- cobalt disilicide in Fm-3m, cubic fluorite, shear plane (110), shear direction [1-10], all other σij = 0: r²SCAN (remark: past the first instability in r2SCAN) d(Si–Si) (most elongated Si–Si bond, shear strain γ = 21%) 3.005 Å, d(Si–Si) (most elongated Si–Si bond, shear strain γ = 24.5%) 3.071 Å, d(Si–Si) (most elongated Si–Si bond, shear strain γ = 28%) 3.138 Å, d(Si–Si) (most elongated Si–Si bond, shear strain γ = 31.5%) 3.204 Å, d(Si–Si) (most elongated Si–Si bond, shear strain γ = 35%) 3.269 Å, d(Si–Si) (most elongated Si–Si bond, shear strain γ = 38.5%) 3.334 Å